Q: What does r²SCAN on HSE06 geometries give for the P_N–Fe_Ga complex in gallium(III) nitride (charge +1, spin 2, about C3v symmetry, nucleus: Ga with 4 N at 1.92 to 1.98 Å, 2.91 Å from the atom with the most spin, mean of 3 alike) (remark: may be spin-contaminated; the isotropic part lacks core polarization; in a test radical the isotropic part was over 25% off the all-electron value)?
A: The ⁶⁹Ga isotropic hyperfine coupling is 6.62 MHz and the axial hyperfine coupling constant b of ⁶⁹Ga (with A∥ = a + 2b) is 0.86 MHz.